We ran HSE on P_i in Si (remark: a lower state may be missing; a charge may not be stable; this method missed its lab check) and found that its (+/0) CTL above the VBM is 0.58 eV, its (+/0) CTL below the CBM is 0.56 eV, its (0/−) CTL above the VBM is 0.73 eV and its (0/−) CTL below the CBM is 0.41 eV.
When a free pair of neutral sulfur and gallium atoms (lowest electronic state found, interaction energy divided by the bare nuclear Coulomb repulsion) is calculated with scalar-relativistic r²SCAN (remark: not checked against measurements), the screening function at r = 1.8 Å is -0.000740 and the screening function at r = 2 Å is -0.00107.
We ran transition-state theory on PBE0-D3(BJ) on the gas-phase reaction ZrCp(OiPr)3 → ZrCp(OH)(OiPr)2 + propene (remark: not checked against measurements) and found that its common logarithm of the unimolecular rate coefficient in the high-pressure limit (s⁻¹), 200 °C is -15.9, its common logarithm of the unimolecular rate coefficient in the high-pressure limit (s⁻¹), 300 °C is -10.8 and its common logarithm of the unimolecular rate coefficient in the high-pressure limit (s⁻¹), 400 °C is -7.2.
We ran optB88-vdW//r²SCAN+rVV10 on the reaction SiMe3(OMe) → C4H11OSi* + H* (by C-H scission; SiMe3(OMe) = methoxytrimethylsilane) on clean Mo(110) (A = 1.12 nm² per cell) (remark: r2SCAN+rVV10 missed its lab check on barriers) and found that its E_a from the adsorbed state is 0.47 eV and its E_TS − E(separated reactants) is -0.44 eV.
When the gas-phase reaction AlCl2(NCO) → AlCl2 + NCO is calculated with CCSD(T)//PBE0-D3(BJ) (remark: not checked against measurements), the bond dissociation energy at 298 K (as an enthalpy) is 502.0 kJ/mol.
When the Si-N acid hydrolysis step in wet etching of H-rich nitride or polysilazane by aqueous H3O⁺ (cluster model SiH3-NHSiH3) (plus 3 explicit H2O, etchant conc. 1 M, proceeding associatively) is calculated with ωB97M-V/C-PCM//B3LYP-D4 (remark: this method missed its lab check; the change with temperature is unreliable; rough, as its top isn't a saddle; ωB97M-V's Si-N barriers are far below those from measured etch rates), the log10 of the per-bond transition state theory rate in s⁻¹ at 80 °C in 1 M etchant is 6.8 and the log10 of the per-bond transition state theory rate in s⁻¹ at 160 °C in 1 M etchant is 6.4.
We ran ωB97M-V//ωB97X-D3(BJ) on the gas-phase ion-pair formation e⁻ + Si(nPr)F3 → Si(nPr)F2⁺ + F⁻ + e⁻ (remark: not checked against measurements) and found that its 0 K thermochemical threshold energy is 10.75 eV.
We ran rev-vdW-DF2 on SiCl2F surface species on a TaSi2(10-12) slab with silicon termination and found that its total net Bader charge summed over the adsorbate atoms is -0.46 e, its work function change upon adsorption at one adsorbate per 1.53 nm² is 0.58 eV and its highest adsorbate normal-mode frequency (harmonic approximation) is 806 cm^-1.
When an In atom (bonded to 5 O; 3.86 Å from the defect) at an O vacancy holding two H (charge +2; as one H on metal and a hydroxyl; the missing O was bonded to 3 In; nearest metals In at 1.8 Å, In at 2.5 Å, In at 2.7 Å, Zn at 3.3 Å and In at 3.5 Å) in amorphous In-Ga-Zn oxide (In:Ga:Zn = 3:1:1) is calculated with LAK on r²SCAN geometries (remark: such values missed their lab check, which had only other elements; a learned potential made the glass; the sign means little, as η is near 1), the nuclear quadrupole interaction constant C_Q(¹¹⁵In) is 95 MHz.
When (Be, Sn)-codoped w-GaN with Be on 12.5% and Sn on 12.5% of cation sites (zero pressure, one Ga36Be6Sn6N48 SQS, single-domain state) is calculated with GGA-PBEsol (remark: the same calculation in r2SCAN+rVV10 missed its lab check), the piezoelectric modulus d33 is 3.4 pm/V, the piezoelectric modulus d31 is -1.7 pm/V, the piezoelectric modulus d15 is -3.3 pm/V and the d33,f with in-plane substrate clamping, along c is 2.49 pm/V.
When C diffusion in fcc Rh (bulk) is calculated with RPBE (remark: the same calculation in r2SCAN missed its lab check), the diffusion activation energy Q, including any defect formation is 1.54 eV.
We ran scalar-relativistic PBE0 on a free pair of neutral nitrogen and zirconium atoms (lowest state found, classical two-body scattering using the repulsive portion of V(R), COM collision energy) (remark: not checked against measurements) and found that its transport cross section at 100 eV is 2.49 Å², its transport cross section at 300 eV is 1.53 Å², its transport cross section at 1000 eV is 0.729 Å² and its transport cross section at 3000 eV is 0.322 Å².